orthorhombic K$_{2}$PdF$_{3}$Cl (space group Amm2, #38)
functional: r2SCAN+D3(BJ)-ATM
remark: doubtful
hole eff. mass (directional harmonic avg.): 1.672 m_0

orthorhombic Mg$_{2}$PdO$_{4}$ (space group Cmmm, #65)
functional: GGA-PBEsol
hole eff. mass (directional harmonic avg.): 1.865 m_0
G$_{Hill}$: 73.18 GPa
isotropic Young's modulus in the Voigt–Reuss–Hill (VRH) scheme: 181.6 GPa
Poisson's ratio (Hill): 0.241
longitudinal acoustic velocity (polycrystalline average): 6.693 km/s

trigonal Al$_{6}$As$_{5}$Sb (space group P3m1, #156)
functional: DFT-LDA
hole eff. mass (directional harmonic avg.): 0.275 m_0

CsRb2TeF (space group P4/mmm)
functional: DFT-LDA
hole eff. mass (directional harmonic avg.): 0.532 m_0